tetragonal Rh2V3 [I4/mmm, no. 139] by PET-MAD-S 1.6 (machine-learned potential) => Voigt–Reuss–Hill shear modulus 70.20 GPa, isotropic Young's modulus in the Voigt–Reuss–Hill (VRH) scheme 187.5 GPa, elastic constant C11 271.0 GPa, elastic constant C12 145.7 GPa, elastic constant C13 152.6 GPa, elastic constant C33 267.1 GPa
Hf2MoRu [P4/mmm] by PBEsol (remark: without LO-TO splitting) => highest optical phonon frequency at Γ 207 cm⁻¹
monoclinic CaPSe3 [P21/c, no. 14] by r2SCAN => theoretical band gap E_g 2.47 eV
trigonal Co2Ir2Ru [P-3m1, no. 164], (10-10)-oriented surface, 4.6 Å thick film by LDA (remark: doubtful: it includes the strain energy of another functional's geometry) => surface energy γ 3.74 J m⁻²